{"formula": "tetragonal ordered Sn0.5Si0.5O2", "sg": "I41md", "xc": "SevenNet-0 (machine-learned potential)", "highest Γ-point phonon frequency of the simulation cell [1/cm]": 828.5}
{"formula": "trigonal Al2InGa3Sb6", "sg": "P31m", "xc": "DFT (PBEsol)", "highest Γ-point phonon frequency of the simulation cell [1/cm]": 310.4, "energy relative to the composition-weighted average of InGaSb2 and AlGaSb2 in their P3m1 forms [meV per atom]": -2.964}
{"formula": "In4SbAsP2", "sg": "P-42m", "xc": "DFT (PBE)", "highest Γ-point phonon frequency of the simulation cell [1/cm]": 277.6, "energy relative to the composition-weighted average of In4AsP3 and In4Sb3As in their P-43m forms [meV per atom]": 27.97}
{"formula": "tetragonal NiPtCo2Al8", "sg": "P422", "xc": "EAM (force field)", "remark": "doubtful: it relaxed to a cell whose proportions differ from the given one's by over 8%", "highest Γ-point phonon frequency of the simulation cell [1/cm]": 304.8, "energy relative to the composition-weighted average of PtCoAl4 and NiCoAl4 in their I422 forms [meV per atom]": -3.131}
{"formula": "cubic ordered Cd0.75Zn0.25Te", "sg": "P-43m", "xc": "SevenNet-0 (machine-learned potential)", "highest Γ-point phonon frequency of the simulation cell [1/cm]": 145.7}
{"formula": "Ag2IBr", "sg": "P4/mmm", "xc": "r2SCAN meta-GGA", "highest Γ-point phonon frequency of the simulation cell [1/cm]": 120.2}
{"formula": "tetragonal In3Sn", "sg": "I4/mmm", "xc": "DFT (PBEsol)", "highest Γ-point phonon frequency of the simulation cell [1/cm]": 110.3}
{"formula": "InAs", "xc": "DFT (PBEsol)", "remark": "doubtful", "highest Γ-point phonon frequency of the simulation cell [1/cm]": 209.3}
{"formula": "cubic FePbGeTaO6", "sg": "F-43m", "xc": "SevenNet-l3i5 (machine-learned potential)", "highest Γ-point phonon frequency of the simulation cell [1/cm]": 818.1}
{"formula": "orthorhombic YScAl2N4", "sg": "Pmm2", "xc": "PET-MAD-S 1.6 (machine-learned potential)", "highest Γ-point phonon frequency of the simulation cell [1/cm]": 744.1}
{"formula": "rock-salt PbSe", "xc": "DFT (PBEsol)", "highest Γ-point phonon frequency of the simulation cell [1/cm]": 89.65}
{"formula": "orthorhombic CdAl2S2O2", "sg": "Imma", "xc": "MACE-MPA-0 (machine-learned potential)", "highest Γ-point phonon frequency of the simulation cell [1/cm]": 544.7}
{"formula": "CsHgBr3", "sg": "Pm-3m", "xc": "r2SCAN meta-GGA", "highest Γ-point phonon frequency of the simulation cell [1/cm]": 166.1}
{"formula": "trigonal SnO2", "sg": "P3221", "xc": "DFT (PBEsol)", "highest Γ-point phonon frequency of the simulation cell [1/cm]": 751.6}
{"formula": "tetragonal TiSn3Si4S16", "sg": "I-4m2", "xc": "PET-MAD-S 1.6+D3(BJ) (machine-learned potential)", "highest Γ-point phonon frequency of the simulation cell [1/cm]": 590.4}
{"formula": "GeSiO4", "sg": "C2221", "xc": "MACE-MPA-0 (machine-learned potential)", "highest Γ-point phonon frequency of the simulation cell [1/cm]": 1064}
{"formula": "orthorhombic CdSnAsP", "sg": "I212121", "xc": "PET-OMat-S (machine-learned potential)", "highest Γ-point phonon frequency of the simulation cell [1/cm]": 306.1, "energy relative to the composition-weighted average of CdSnAs2 and CdSnP2 in their I-42d forms [meV per atom]": 5.091}
{"formula": "Ag2Cr3Se4S2Te", "sg": "P3", "xc": "MACE-MPA-0 (machine-learned potential)", "highest Γ-point phonon frequency of the simulation cell [1/cm]": 354.4}
{"formula": "D019 Mg3Al", "xc": "MEAM (force field)", "highest Γ-point phonon frequency of the simulation cell [1/cm]": 294.0, "alloy formation energy referenced to the P63/mmc phases of magnesium and aluminum [meV per atom]": -4.791}
{"formula": "BiSbO2Br2", "case": "sheet", "xc": "PET-OMat-S (machine-learned potential)", "highest Γ-point phonon frequency of the simulation cell [1/cm]": 506.6}
{"formula": "InN", "xc": "r2SCAN meta-GGA", "highest Γ-point phonon frequency of the simulation cell [1/cm]": 573.4}
{"formula": "Zn2TeSe", "sg": "P-4m2", "xc": "PET-MAD-S 1.6 (machine-learned potential)", "highest Γ-point phonon frequency of the simulation cell [1/cm]": 201.7}
{"formula": "rhombohedral ordered In0.5Ga1.5O3", "sg": "R3", "xc": "DFT (PBEsol)", "highest Γ-point phonon frequency of the simulation cell [1/cm]": 648.5, "energy relative to the composition-weighted average of Ga2O3 and In2O3 in their R-3c forms [meV per atom]": 21.35}
{"formula": "orthorhombic HfTa3Se7O", "sg": "Pmm2", "xc": "MACE-MPA-0 (machine-learned potential)", "highest Γ-point phonon frequency of the simulation cell [1/cm]": 477.4}